First-principles data

[DFT (r2SCAN)] CaLaNiCu in Amm2: V/N = 23 Å^3/atom
[PET-MAD-S 1.6 (machine-learned potential)] Ag2Al2La in I4/mmm (remark: doubtful: it relaxed to a cell whose proportions differ from the given one's by over 8%): shear modulus (VRH average) = 28.34 GPa, Young's modulus (Voigt–Reuss–Hill average) = 75.62 GPa, C11 = 104.2 GPa, C12 = 51.95 GPa, C13 = 69.08 GPa, C33 = 96.62 GPa